compound  symmetry  functional  result
rhombohedral KLi6UO6  R-3m, no. 166  r2SCAN+U  shortest Li–O bond length 1.95 angstrom; shortest U–O bond length 2.17 angstrom; shortest K–Li bond length 3.02 angstrom
Fr3CuF6  P-1  r²SCAN  shortest Cu–F bond length 1.90 angstrom; shortest Fr–F bond length 2.87 angstrom